Calculated properties

With PET-MAD-S 1.6 (machine-learned potential), we obtain for Ba2AuCuAs2 (P-6m2) an elastic modulus C44 of 28.77 GPa, a polycrystalline Poisson's ratio ν (Hill average) of 0.264, a polycrystalline P-wave velocity of 3.636 km s⁻¹, a polycrystalline transverse sound velocity of 2.060 km s⁻¹ and a Debye temperature from elastic constants of 229.0 K.